DFT results

Compound  System  Method  Remark  Isotropic hyperfine constant a<sub>iso</sub> of ¹³⁹La [MHz]  Anisotropic ¹³⁹La hyperfine coupling constant b (A∥ = a + 2b) [MHz]
A-type lanthanum oxide  hafnium on the lanthanum site paired with nitrogen on the oxygen site, charge +1, spin 1/2, on the O site with 6 La at a mean 2.73 Å, about C1 symmetry, nucleus: La with 6 O at 2.35 to 2.75 Å and 1 N at 2.82 Å, 2.82 Å from the atom with the most spin  DD-PBE0 on HSE06 geometries  this charge is never the stable one; the isotropic part lacks core polarization  15.2  13.9